| Compound | Symmetry | Case | Theory | Result |
|---|---|---|---|---|
| YSc₄N₅ | R3̄m | C atom occupying a N lattice site (C_{N}) (site 2 of 3), C doping level: 6.67% | GGA-PBEsol | lattice parameter a 3.228 Å; c-axis lattice parameter 39.49 Å; mean dopant-site bond length (CN = 6) 2.286 Å; relative change in volume per atom 0.776 % |
| SiGe | P-3m1 | Pb substituting for Ge (next to 4 Si), 1 in 16 | GGA-PBE | substitution energy E_sub 1.32 eV |